Computed values

PBEsol ΔSCF on HSE06 geometries run on SiO2 layer on the 4H-SiC(1-100) surface, C atom (bonded to 1 C at 1.55 Å and 3 Si at 1.89 to 1.94 Å; bonded to the added C; 1.3 Å into the 4H-SiC from the interface) at C on Si's site (charge -1; spin moment 1 μB; 2.3 Å into the 4H-SiC from the interface) in a stack (remark: atoms' shifts narrowly missed their lab check; one small model of the interface) finished: initial-state part of the defect-induced C 1s BE shift (same atom, with vs. without the defect) = 0.17 eV, screening part of the defect-induced C 1s core-level shift (same atom, with vs. without the defect) = -0.02 eV